Relaxed structures from a DFT study of the reaction O-Si(SiCl3)Cl2* + N2H4 → O-Si(SiCl3)Cl(NHNH2)* + HCl (co-reactant's ligand exchange; following O-H* + Si2Cl6 → O-Si(SiCl3)Cl2* + HCl; the grafted Si is bonded to one O of the surface; SiCl3 = trichlorosilyl) on α-cristobalite SiO2(101) with 4.9 single silanols per nm²

They can include metastable forms, forms that only their symmetry keeps from distorting, and reference structures, such as a clean host or a free molecule. Many lattices were held, and may come from another functional. Learned potentials proposed many of the starting structures, and made any amorphous part.

A slab (5 Cl, 19 H, 2 N, 64 O and 34 Si atoms), relaxed in r2SCAN+rVV10 with the first 40 atoms held:
124
Lattice="12.8567 0 0 -2.0524 12.6918 0 0 0 25" pbc="T T F"
H 7.08 2.814 6
H 3.353 5.987 6
H -0.375 9.16 6
H 8.755 12.333 6
H 1.73 0.184 6.474
H 10.859 3.357 6.474
H 7.132 6.53 6.474
H 3.405 9.703 6.474
O 5.86 1.102 7.332
O 2.133 4.275 7.332
O 11.262 7.448 7.332
O 7.535 10.621 7.332
Si 6.589 2.542 7.355
Si 2.862 5.715 7.355
Si -0.866 8.888 7.355
Si 8.264 12.061 7.355
Si 2.254 0.294 7.843
O 9.266 0.518 7.774
Si 11.383 3.467 7.843
O 5.539 3.691 7.774
Si 7.656 6.64 7.843
O 1.812 6.864 7.774
Si 3.929 9.813 7.843
O 10.942 10.037 7.774
O 0 2.816 7.898
O 9.129 5.989 7.898
O 5.402 9.162 7.898
O 1.675 12.335 7.898
Si 5.232 0.017 8.345
O 2.383 1.84 8.29
Si 1.505 3.19 8.345
O 11.512 5.013 8.29
Si 10.634 6.363 8.345
O 7.785 8.186 8.29
Si 6.907 9.536 8.345
O 4.058 11.358 8.29
O 7.806 2.577 8.414
O 4.078 5.75 8.414
O 0.351 8.923 8.414
O 9.48 12.096 8.414
Si 5.373 4.89 8.845
Si 9.108 1.722 8.851
O 10.409 2.679 8.866
O 6.68 5.842 8.869
Si 1.656 8.068 8.852
O 2.955 9.026 8.866
Si 10.775 11.238 8.852
O -0.773 12.187 8.867
O 5.273 0.642 9.832
O 1.522 3.832 9.826
O 10.678 6.976 9.838
O 6.918 10.178 9.826
O 5.119 4.285 10.319
O 10.522 10.667 10.342
O 8.935 1.152 10.351
O 1.516 7.502 10.362
O 1.717 11.688 11.215
Si 4.596 0.387 11.272
O 0.119 2.148 11.261
Si 0.888 3.575 11.286
O 9.222 5.34 11.293
Si 10.038 6.737 11.297
O 5.535 8.479 11.27
Si 6.286 9.916 11.282
O 3.598 1.605 11.612
O 9.025 7.955 11.614
O -0.129 4.778 11.651
O 5.238 11.088 11.65
Si 5.665 4.456 11.829
Si 9.426 1.356 11.882
O 7.138 3.811 11.944
Si 1.975 7.729 11.897
Si 11.058 10.846 11.86
O -0.333 10.184 11.978
O 10.894 0.738 12.118
O 5.812 6.021 12.201
O 3.45 7.143 12.216
O 9.524 2.914 12.296
Si 8.637 4.262 12.347
O 2.068 9.299 12.293
Si 1.168 10.653 12.337
O -1.645 12.402 12.26
O 5.747 0.359 12.412
Si 12.443 1.099 12.386
O 2.068 3.598 12.391
O 11.192 6.738 12.428
Si 5.029 7.414 12.385
O 7.466 9.951 12.384
O 8.361 0.563 12.802
Si 3.369 2.718 12.767
O 4.653 3.704 12.839
Si -0.315 5.912 12.801
O 0.921 6.959 12.84
Si 8.773 9.077 12.753
Si 5.053 12.251 12.761
O 10.046 10.066 12.858
O 8.722 4.988 13.805
O 1.283 11.38 13.779
O -0.218 1.767 13.855
O 5.356 8.01 13.877
H 6.31 8.079 14.07
H 3.38 9.568 14.091
H 0.687 1.803 14.197
O 3.014 2.012 14.185
O 8.376 8.34 14.156
O 4.894 11.538 14.206
O -0.408 5.264 14.277
H 8.802 7.493 14.34
H 3.439 1.172 14.399
H 12.115 4.365 14.357
H 1.753 10.884 14.484
H 8.422 4.452 14.551
N 3.006 9.566 15.038
Cl 6.745 2.605 15.142
H 2.676 8.615 15.202
Cl 9.809 1.453 15.606
H 4.894 9.146 15.639
Si 4.885 11.694 15.838
N 4.146 9.803 15.886
Si 7.851 1.172 16.168
Cl 3.053 12.28 16.706
H 3.868 9.627 16.849
Cl 6.448 10.822 16.969
Cl 7.748 1.683 18.151

A slab (5 Cl, 19 H, 2 N, 64 O and 34 Si atoms), relaxed in r2SCAN+rVV10 with the first 40 atoms held:
124
Lattice="12.8567 0 0 -2.0524 12.6918 0 0 0 25" pbc="T T F"
H 7.08 2.814 6
H 3.353 5.987 6
H -0.375 9.16 6
H 8.755 12.333 6
H 1.73 0.184 6.474
H 10.859 3.357 6.474
H 7.132 6.53 6.474
H 3.405 9.703 6.474
O 5.86 1.102 7.332
O 2.133 4.275 7.332
O 11.262 7.448 7.332
O 7.535 10.621 7.332
Si 6.589 2.542 7.355
Si 2.862 5.715 7.355
Si -0.866 8.888 7.355
Si 8.264 12.061 7.355
Si 2.254 0.294 7.843
O 9.266 0.518 7.774
Si 11.383 3.467 7.843
O 5.539 3.691 7.774
Si 7.656 6.64 7.843
O 1.812 6.864 7.774
Si 3.929 9.813 7.843
O 10.942 10.037 7.774
O 0 2.816 7.898
O 9.129 5.989 7.898
O 5.402 9.162 7.898
O 1.675 12.335 7.898
Si 5.232 0.017 8.345
O 2.383 1.84 8.29
Si 1.505 3.19 8.345
O 11.512 5.013 8.29
Si 10.634 6.363 8.345
O 7.785 8.186 8.29
Si 6.907 9.536 8.345
O 4.058 11.358 8.29
O 7.806 2.577 8.414
O 4.078 5.75 8.414
O 0.351 8.923 8.414
O 9.48 12.096 8.414
Si 9.111 1.724 8.85
O 10.41 2.68 8.865
Si 5.378 4.892 8.856
O 6.68 5.849 8.866
Si 1.65 8.064 8.853
O 2.955 9.019 8.867
Si 10.776 11.237 8.853
O -0.773 12.188 8.867
O 5.216 0.643 9.835
O 1.533 3.846 9.815
O 10.676 7.022 9.813
O 6.93 10.149 9.836
O 1.457 7.479 10.348
O 10.529 10.666 10.342
O 8.955 1.169 10.361
O 5.193 4.321 10.358
O 0.146 2.144 11.245
O 9.187 5.362 11.185
Si 9.986 6.771 11.242
Si 4.565 0.419 11.299
Si 0.886 3.586 11.264
O 5.44 8.549 11.318
Si 6.267 9.941 11.286
O 1.735 11.693 11.311
O -0.17 4.767 11.594
O 8.966 7.979 11.566
O 5.282 11.191 11.572
O 3.577 1.638 11.665
Si 9.459 1.415 11.883
Si 5.672 4.535 11.892
Si 1.917 7.683 11.887
Si 11.055 10.841 11.865
O -0.337 10.187 11.996
O 7.154 3.939 12.131
O 3.385 7.061 12.146
O 10.916 0.796 12.16
O 9.555 2.98 12.262
O 5.786 6.108 12.259
O 2.047 9.243 12.277
O -1.652 12.398 12.264
O 5.776 0.453 12.381
Si 12.482 1.115 12.395
O 2.052 3.655 12.376
Si 8.695 4.344 12.353
O 11.133 6.763 12.382
Si 4.921 7.461 12.407
O 7.425 9.951 12.415
Si 1.175 10.607 12.389
Si -0.405 5.892 12.737
Si 8.746 9.071 12.745
Si 5.075 12.339 12.681
O 8.389 0.64 12.824
Si 3.348 2.777 12.807
O 0.863 6.894 12.833
O 10.017 10.066 12.841
O 4.645 3.753 12.862
O 8.928 5.082 13.792
O -0.116 1.795 13.852
O 5.09 8.08 13.916
O 1.257 11.221 13.872
O 8.42 8.291 14.139
O 4.906 11.59 14.119
H 0.801 1.764 14.176
O 2.924 2.156 14.231
H 9.826 5.005 14.151
O -0.761 5.172 14.156
H 8.694 7.365 14.19
H 6.008 8.197 14.206
H -0.38 4.299 14.315
H 1.94 10.882 14.482
H 3.503 1.613 14.807
H 3.876 9.323 15.157
Cl 7.05 2.65 15.346
N 3.198 9.93 15.628
Si 5.317 11.696 15.656
Cl 9.927 1.278 16.04
Cl 6.84 10.415 16.109
H 2.611 9.356 16.227
Si 7.917 1.158 16.392
Cl 4.5 0.632 16.452
N 3.89 10.878 16.482
H 3.192 11.741 16.63
H 4.169 10.469 17.377
Cl 7.595 1.3 18.393

A slab (5 Cl, 19 H, 2 N, 64 O and 34 Si atoms), relaxed in r2SCAN+rVV10 with the first 40 atoms held:
124
Lattice="12.8567 0 0 -2.0524 12.6918 0 0 0 25" pbc="T T F"
H 7.08 2.814 6
H 3.353 5.987 6
H -0.375 9.16 6
H 8.755 12.333 6
H 1.73 0.184 6.474
H 10.859 3.357 6.474
H 7.132 6.53 6.474
H 3.405 9.703 6.474
O 5.86 1.102 7.332
O 2.133 4.275 7.332
O 11.262 7.448 7.332
O 7.535 10.621 7.332
Si 6.589 2.542 7.355
Si 2.862 5.715 7.355
Si -0.866 8.888 7.355
Si 8.264 12.061 7.355
Si 2.254 0.294 7.843
O 9.266 0.518 7.774
Si 11.383 3.467 7.843
O 5.539 3.691 7.774
Si 7.656 6.64 7.843
O 1.812 6.864 7.774
Si 3.929 9.813 7.843
O 10.942 10.037 7.774
O 0 2.816 7.898
O 9.129 5.989 7.898
O 5.402 9.162 7.898
O 1.675 12.335 7.898
Si 5.232 0.017 8.345
O 2.383 1.84 8.29
Si 1.505 3.19 8.345
O 11.512 5.013 8.29
Si 10.634 6.363 8.345
O 7.785 8.186 8.29
Si 6.907 9.536 8.345
O 4.058 11.358 8.29
O 7.806 2.577 8.414
O 4.078 5.75 8.414
O 0.351 8.923 8.414
O 9.48 12.096 8.414
Si 9.11 1.723 8.848
O 10.41 2.679 8.866
Si 5.378 4.892 8.855
O 6.68 5.848 8.866
Si 1.65 8.065 8.854
O 2.955 9.019 8.867
Si 10.778 11.237 8.854
O -0.774 12.191 8.867
O 5.223 0.652 9.831
O 1.532 3.842 9.817
O 10.672 7.015 9.817
O 6.927 10.144 9.839
O 1.452 7.484 10.35
O 10.545 10.67 10.347
O 8.946 1.163 10.356
O 5.189 4.321 10.357
O 0.122 2.149 11.24
O 9.175 5.368 11.203
Si 9.981 6.774 11.247
Si 4.563 0.407 11.286
Si 0.873 3.585 11.261
O 5.444 8.542 11.33
Si 6.265 9.936 11.29
O 1.732 11.682 11.269
O -0.173 4.774 11.59
O 8.969 7.989 11.566
O 5.278 11.186 11.571
O 3.564 1.619 11.659
Si 9.441 1.41 11.879
Si 5.666 4.533 11.892
Si 1.914 7.685 11.89
Si 11.059 10.852 11.874
O -0.332 10.208 12.036
O 7.144 3.931 12.134
O 3.381 7.057 12.141
O 10.898 0.786 12.156
O 9.548 2.976 12.251
O 5.776 6.101 12.271
O 2.042 9.243 12.285
O -1.659 12.412 12.27
O 5.759 0.437 12.381
Si 12.459 1.12 12.389
O 2.037 3.639 12.38
Si 8.685 4.336 12.359
O 11.128 6.764 12.388
Si 4.914 7.459 12.42
O 7.425 9.955 12.418
Si 1.193 10.622 12.385
Si -0.409 5.894 12.738
Si 8.748 9.078 12.749
Si 5.064 12.327 12.687
O 8.367 0.644 12.819
Si 3.339 2.766 12.788
O 0.859 6.895 12.834
O 10.015 10.078 12.843
O 4.633 3.74 12.852
O -0.151 1.811 13.845
O 8.915 5.048 13.812
O 1.348 11.289 13.84
O 5.06 8.072 13.928
O 8.434 8.3 14.143
O 4.891 11.587 14.122
H 0.761 1.772 14.178
O 2.925 2.144 14.223
H 9.816 4.982 14.163
O -0.76 5.164 14.153
H 8.703 7.372 14.197
H 5.967 8.225 14.231
H -0.394 4.282 14.296
H 1.996 10.898 14.474
H 3.458 1.503 14.718
Cl 6.698 2.473 15.336
H 3.631 9.306 15.375
N 3.063 10.085 15.717
Si 5.284 11.656 15.672
Cl 9.812 1.511 15.899
Cl 6.873 10.441 16.093
Si 7.86 1.145 16.341
H 2.345 9.718 16.334
N 3.868 11.003 16.5
H 2.861 12.153 16.705
Cl 3.916 0.431 16.823
H 4.095 10.623 17.419
Cl 7.574 1.324 18.351

A slab (5 Cl, 19 H, 2 N, 64 O and 34 Si atoms), relaxed in r2SCAN+rVV10 with the first 40 atoms held:
124
Lattice="12.8567 0 0 -2.0524 12.6918 0 0 0 25" pbc="T T F"
H 7.08 2.814 6
H 3.353 5.987 6
H -0.375 9.16 6
H 8.755 12.333 6
H 1.73 0.184 6.474
H 10.859 3.357 6.474
H 7.132 6.53 6.474
H 3.405 9.703 6.474
O 5.86 1.102 7.332
O 2.133 4.275 7.332
O 11.262 7.448 7.332
O 7.535 10.621 7.332
Si 6.589 2.542 7.355
Si 2.862 5.715 7.355
Si -0.866 8.888 7.355
Si 8.264 12.061 7.355
Si 2.254 0.294 7.843
O 9.266 0.518 7.774
Si 11.383 3.467 7.843
O 5.539 3.691 7.774
Si 7.656 6.64 7.843
O 1.812 6.864 7.774
Si 3.929 9.813 7.843
O 10.942 10.037 7.774
O 0 2.816 7.898
O 9.129 5.989 7.898
O 5.402 9.162 7.898
O 1.675 12.335 7.898
Si 5.232 0.017 8.345
O 2.383 1.84 8.29
Si 1.505 3.19 8.345
O 11.512 5.013 8.29
Si 10.634 6.363 8.345
O 7.785 8.186 8.29
Si 6.907 9.536 8.345
O 4.058 11.358 8.29
O 7.806 2.577 8.414
O 4.078 5.75 8.414
O 0.351 8.923 8.414
O 9.48 12.096 8.414
Si 5.379 4.893 8.848
Si 9.108 1.722 8.85
O 10.411 2.676 8.864
O 6.68 5.851 8.865
Si 1.651 8.065 8.856
O 2.953 9.023 8.868
Si 10.774 11.238 8.853
O -0.771 12.185 8.869
O 5.251 0.628 9.837
O 1.545 3.802 9.841
O 10.674 7.016 9.816
O 6.904 10.177 9.827
O 5.191 4.308 10.341
O 10.519 10.68 10.347
O 8.923 1.161 10.35
O 1.469 7.49 10.357
O 0.119 2.098 11.243
O 9.222 5.326 11.194
Si 4.587 0.406 11.285
Si 0.886 3.526 11.285
Si 10.002 6.744 11.253
O 5.447 8.545 11.279
Si 6.254 9.951 11.283
O 1.715 11.698 11.302
O 3.587 1.635 11.595
O -0.143 4.726 11.619
O 8.973 7.939 11.591
O 5.252 11.166 11.636
Si 9.419 1.377 11.878
Si 5.696 4.538 11.862
Si 1.929 7.673 11.901
Si 11.033 10.824 11.874
O -0.352 10.175 11.988
O 10.876 0.724 12.101
O 7.165 3.92 12.092
O 5.812 6.108 12.217
O 3.409 7.08 12.153
O 9.561 2.939 12.267
O 2.025 9.239 12.307
O -1.667 12.376 12.32
O 5.738 0.42 12.417
Si 12.42 1.077 12.382
O 2.025 3.528 12.439
Si 8.707 4.307 12.355
O 11.166 6.742 12.375
Si 4.955 7.464 12.385
O 7.436 9.945 12.384
Si 1.158 10.598 12.354
Si 8.729 9.048 12.749
O 8.346 0.625 12.813
Si 3.403 2.744 12.766
O 4.642 3.777 12.824
Si -0.386 5.863 12.751
O 0.887 6.861 12.832
O 10.015 10.029 12.847
Si 5.045 12.305 12.77
O -0.253 1.79 13.839
O 8.91 5.043 13.795
O 5.172 8.08 13.882
O 1.322 11.142 13.882
O 8.349 8.301 14.144
H 1.181 12.069 14.105
O 3.208 1.985 14.196
H 9.778 4.93 14.209
O -0.745 5.152 14.17
H 6.095 8.172 14.172
O 4.856 11.599 14.201
H 0.587 1.655 14.291
H -0.416 4.256 14.313
H 8.669 7.397 14.265
H 3.958 1.966 14.805
H 2.744 10.258 14.876
H 4.105 9.341 14.956
Cl 6.666 2.514 15.215
N 3.524 9.998 15.495
Cl 9.613 1.148 15.817
Si 4.539 11.636 15.819
Si 7.619 1.022 16.31
N 2.938 9.238 16.58
Cl 2.671 12.446 16.565
H 2.331 9.897 17.067
Cl 5.831 10.526 17.065
H 3.709 9.051 17.22
Cl 7.461 1.542 18.284

A slab (5 Cl, 19 H, 2 N, 64 O and 34 Si atoms), relaxed in r2SCAN+rVV10 with the first 40 atoms held:
124
Lattice="12.8567 0 0 -2.0524 12.6918 0 0 0 25" pbc="T T F"
H 7.08 2.814 6
H 3.353 5.987 6
H -0.375 9.16 6
H 8.755 12.333 6
H 1.73 0.184 6.474
H 10.859 3.357 6.474
H 7.132 6.53 6.474
H 3.405 9.703 6.474
O 5.86 1.102 7.332
O 2.133 4.275 7.332
O 11.262 7.448 7.332
O 7.535 10.621 7.332
Si 6.589 2.542 7.355
Si 2.862 5.715 7.355
Si -0.866 8.888 7.355
Si 8.264 12.061 7.355
Si 2.254 0.294 7.843
O 9.266 0.518 7.774
Si 11.383 3.467 7.843
O 5.539 3.691 7.774
Si 7.656 6.64 7.843
O 1.812 6.864 7.774
Si 3.929 9.813 7.843
O 10.942 10.037 7.774
O 0 2.816 7.898
O 9.129 5.989 7.898
O 5.402 9.162 7.898
O 1.675 12.335 7.898
Si 5.232 0.017 8.345
O 2.383 1.84 8.29
Si 1.505 3.19 8.345
O 11.512 5.013 8.29
Si 10.634 6.363 8.345
O 7.785 8.186 8.29
Si 6.907 9.536 8.345
O 4.058 11.358 8.29
O 7.806 2.577 8.414
O 4.078 5.75 8.414
O 0.351 8.923 8.414
O 9.48 12.096 8.414
Si 9.106 1.72 8.85
Si 5.377 4.892 8.849
Si 10.778 11.239 8.85
O 10.409 2.674 8.866
O 6.68 5.847 8.867
Si 1.649 8.067 8.851
O 2.957 9.018 8.868
O -0.771 12.189 8.867
O 5.278 0.635 9.835
O 1.542 3.814 9.836
O 10.657 6.999 9.829
O 6.941 10.159 9.832
O 8.904 1.145 10.341
O 5.173 4.308 10.343
O 10.557 10.665 10.342
O 1.428 7.515 10.351
Si 4.659 0.345 11.291
O 0.181 2.083 11.254
Si 0.922 3.521 11.297
O 9.271 5.284 11.252
Si 10.055 6.702 11.294
O 5.583 8.44 11.278
Si 6.328 9.879 11.294
O 1.833 11.614 11.264
O 3.613 1.522 11.65
O -0.106 4.702 11.679
O 9.012 7.871 11.697
O 5.28 11.053 11.654
Si 9.46 1.308 11.854
Si 5.731 4.462 11.855
Si 1.974 7.647 11.868
Si -1.744 10.822 11.853
O 10.927 0.656 11.982
O 7.2 3.825 12.001
O 3.455 7.011 11.962
O -0.272 10.166 11.963
O 9.584 2.859 12.287
O 5.848 6.017 12.288
Si 4.975 7.375 12.335
O 2.103 9.195 12.345
Si 1.242 10.561 12.346
O -1.593 12.371 12.294
O 5.827 0.359 12.408
Si 12.444 1.047 12.359
O 2.104 3.509 12.407
Si 8.73 4.223 12.357
O 11.237 6.701 12.389
O 7.508 9.903 12.397
O 8.435 0.508 12.807
Si 3.439 2.678 12.768
O 4.714 3.668 12.836
Si -0.302 5.855 12.811
O 0.982 6.837 12.84
Si 8.825 9.047 12.791
O 10.107 10.028 12.837
Si 5.112 12.214 12.769
O 12.478 1.711 13.833
O 4.985 8.002 13.84
O 8.937 4.824 13.852
O 1.393 11.185 13.85
H 8.698 5.74 14.039
H 1.131 12.102 14.004
O 3.219 1.921 14.199
H 0.463 1.964 14.226
O 8.578 8.294 14.214
O 4.917 11.519 14.203
O -0.453 5.235 14.292
H 5.822 8.105 14.313
H 11.59 4.758 14.489
H 3.866 9.239 14.799
H 3.742 2.205 14.953
H 8.494 8.847 15.001
H 2.782 10.451 14.992
Cl 8.554 11.797 15.271
N 3.533 9.941 15.476
Si 5.009 11.17 15.805
Cl 8.737 1.776 15.863
Si 6.907 12.479 16.328
N 2.9 9.202 16.549
Cl 6.1 9.403 16.489
H 3.649 8.669 16.987
Cl 3.724 12.256 17.099
H 2.625 9.907 17.232
Cl 7.394 12.376 18.316

A slab (5 Cl, 19 H, 2 N, 64 O and 34 Si atoms), relaxed in r2SCAN+rVV10 with the first 40 atoms held:
124
Lattice="12.8567 0 0 -2.0524 12.6918 0 0 0 25" pbc="T T F"
H 7.08 2.814 6
H 3.353 5.987 6
H -0.375 9.16 6
H 8.755 12.333 6
H 1.73 0.184 6.474
H 10.859 3.357 6.474
H 7.132 6.53 6.474
H 3.405 9.703 6.474
O 5.86 1.102 7.332
O 2.133 4.275 7.332
O 11.262 7.448 7.332
O 7.535 10.621 7.332
Si 6.589 2.542 7.355
Si 2.862 5.715 7.355
Si -0.866 8.888 7.355
Si 8.264 12.061 7.355
Si 2.254 0.294 7.843
O 9.266 0.518 7.774
Si 11.383 3.467 7.843
O 5.539 3.691 7.774
Si 7.656 6.64 7.843
O 1.812 6.864 7.774
Si 3.929 9.813 7.843
O 10.942 10.037 7.774
O 0 2.816 7.898
O 9.129 5.989 7.898
O 5.402 9.162 7.898
O 1.675 12.335 7.898
Si 5.232 0.017 8.345
O 2.383 1.84 8.29
Si 1.505 3.19 8.345
O 11.512 5.013 8.29
Si 10.634 6.363 8.345
O 7.785 8.186 8.29
Si 6.907 9.536 8.345
O 4.058 11.358 8.29
O 7.806 2.577 8.414
O 4.078 5.75 8.414
O 0.351 8.923 8.414
O 9.48 12.096 8.414
Si 5.377 4.892 8.85
Si 1.649 8.068 8.85
Si 10.777 11.239 8.849
Si 9.106 1.72 8.85
O 10.409 2.674 8.865
O 6.68 5.847 8.867
O 2.957 9.017 8.869
O -0.771 12.188 8.867
O 5.282 0.633 9.835
O 1.542 3.813 9.837
O 10.656 6.999 9.83
O 6.941 10.157 9.832
O 8.907 1.143 10.34
O 5.172 4.308 10.343
O 10.552 10.667 10.341
O 1.427 7.516 10.35
Si 4.664 0.346 11.292
O 0.181 2.078 11.251
Si 0.924 3.515 11.299
O 9.275 5.283 11.254
Si 10.057 6.701 11.296
O 5.588 8.44 11.288
Si 6.331 9.88 11.296
O 1.835 11.614 11.264
O 3.619 1.525 11.646
O 5.282 11.054 11.648
O -0.101 4.697 11.687
O 9.015 7.868 11.708
Si 9.462 1.306 11.854
Si 5.732 4.459 11.854
Si 1.977 7.649 11.864
O -0.272 10.162 11.947
Si -1.745 10.82 11.851
O 10.93 0.655 11.984
O 7.203 3.822 11.994
O 3.457 7.011 11.957
O 9.587 2.858 12.284
O 5.848 6.014 12.29
Si 4.977 7.372 12.34
O 2.103 9.196 12.349
Si 1.238 10.561 12.34
O -1.589 12.367 12.296
O 5.829 0.358 12.411
Si 12.448 1.044 12.359
O 2.105 3.5 12.411
Si 8.731 4.221 12.356
O 11.245 6.7 12.387
O 7.515 9.909 12.393
O 8.436 0.507 12.805
Si 3.443 2.675 12.772
O 4.718 3.664 12.836
Si -0.296 5.855 12.812
O 0.988 6.841 12.842
Si 8.826 9.048 12.797
O 10.113 10.024 12.838
Si 5.115 12.212 12.77
O 12.488 1.715 13.83
O 4.969 7.989 13.849
O 1.371 11.18 13.848
O 8.933 4.818 13.852
H 8.689 5.731 14.044
H 1.07 12.083 14.013
H 0.475 1.923 14.242
O 3.212 1.933 14.208
O 8.572 8.304 14.222
O 4.924 11.507 14.197
O -0.436 5.253 14.302
H 5.798 8.109 14.331
H 11.636 4.729 14.498
H 3.869 9.313 14.745
H 3.849 2.085 14.911
H 8.477 8.864 15.003
H 2.765 10.518 15.029
Cl 8.551 11.782 15.257
N 3.516 9.965 15.461
Cl 8.779 1.795 15.826
Si 4.991 11.21 15.811
H 2.332 8.537 16.202
Si 6.912 12.498 16.313
Cl 6.071 9.44 16.505
N 2.934 9.265 16.58
Cl 3.713 12.345 17.025
H 3.706 8.798 17.05
Cl 7.407 12.41 18.298

A slab (5 Cl, 19 H, 2 N, 64 O and 34 Si atoms), relaxed in r2SCAN+rVV10 with the first 40 atoms held:
124
Lattice="12.8567 0 0 -2.0524 12.6918 0 0 0 25" pbc="T T F"
H 7.08 2.814 6
H 3.353 5.987 6
H -0.375 9.16 6
H 8.755 12.333 6
H 1.73 0.184 6.474
H 10.859 3.357 6.474
H 7.132 6.53 6.474
H 3.405 9.703 6.474
O 5.86 1.102 7.332
O 2.133 4.275 7.332
O 11.262 7.448 7.332
O 7.535 10.621 7.332
Si 6.589 2.542 7.355
Si 2.862 5.715 7.355
Si -0.866 8.888 7.355
Si 8.264 12.061 7.355
Si 2.254 0.294 7.843
O 9.266 0.518 7.774
Si 11.383 3.467 7.843
O 5.539 3.691 7.774
Si 7.656 6.64 7.843
O 1.812 6.864 7.774
Si 3.929 9.813 7.843
O 10.942 10.037 7.774
O 0 2.816 7.898
O 9.129 5.989 7.898
O 5.402 9.162 7.898
O 1.675 12.335 7.898
Si 5.232 0.017 8.345
O 2.383 1.84 8.29
Si 1.505 3.19 8.345
O 11.512 5.013 8.29
Si 10.634 6.363 8.345
O 7.785 8.186 8.29
Si 6.907 9.536 8.345
O 4.058 11.358 8.29
O 7.806 2.577 8.414
O 4.078 5.75 8.414
O 0.351 8.923 8.414
O 9.48 12.096 8.414
Si 9.107 1.721 8.847
Si 5.376 4.893 8.846
O 10.408 2.677 8.866
O 6.682 5.845 8.868
Si 1.654 8.067 8.853
O 2.954 9.025 8.867
Si 10.776 11.239 8.851
O -0.772 12.187 8.868
O 5.273 0.639 9.831
O 1.532 3.807 9.842
O 10.67 6.983 9.835
O 6.922 10.181 9.824
O 8.915 1.136 10.336
O 5.153 4.311 10.334
O 10.536 10.668 10.343
O 1.49 7.495 10.356
Si 4.615 0.401 11.278
O 0.125 2.123 11.276
Si 0.898 3.547 11.304
O 9.25 5.331 11.307
Si 10.049 6.738 11.301
O 5.545 8.49 11.275
Si 6.296 9.926 11.285
O 1.745 11.694 11.272
O 3.612 1.62 11.602
O 9.03 7.946 11.637
O 5.254 11.106 11.647
O -0.11 4.755 11.667
Si 5.708 4.495 11.84
Si 9.44 1.329 11.855
Si 1.99 7.689 11.885
Si 11.078 10.834 11.859
O 10.899 0.672 12.045
O 7.168 3.824 11.976
O -0.31 10.171 11.97
O 3.467 7.079 12.115
O 5.857 6.053 12.237
O 9.566 2.887 12.258
O 2.096 9.257 12.284
Si 1.201 10.597 12.332
O -1.616 12.389 12.277
O 5.771 0.397 12.407
Si 12.427 1.064 12.378
O 2.06 3.525 12.436
Si 8.685 4.237 12.353
O 11.219 6.739 12.413
Si 5.017 7.425 12.379
O 7.481 9.958 12.381
O 8.383 0.568 12.802
Si 3.424 2.728 12.771
O 4.679 3.742 12.836
Si -0.302 5.902 12.807
O 0.958 6.91 12.841
Si 8.781 9.08 12.767
Si 5.067 12.267 12.76
O 10.067 10.058 12.855
O 8.822 4.912 13.831
O 12.505 1.706 13.865
O 5.211 8.052 13.876
O 1.367 11.151 13.857
H 1.144 12.063 14.081
H 0.511 1.919 14.237
O 3.217 1.967 14.197
H 6.13 8.155 14.175
O 8.389 8.383 14.185
O 4.88 11.585 14.203
O -0.422 5.272 14.289
H 11.747 4.618 14.443
H 8.856 7.579 14.434
H 8.471 4.383 14.559
H 3.95 1.957 14.823
H 2.76 10.279 14.877
H 4.102 9.337 14.968
Cl 6.837 2.532 15.224
N 3.531 10.008 15.502
Cl 9.736 1.062 15.8
Si 4.577 11.627 15.817
Si 7.748 0.976 16.305
N 2.927 9.268 16.59
Cl 2.75 12.495 16.564
H 2.317 9.936 17.06
Cl 5.848 10.506 17.074
H 3.687 9.083 17.243
Cl 7.607 1.51 18.278
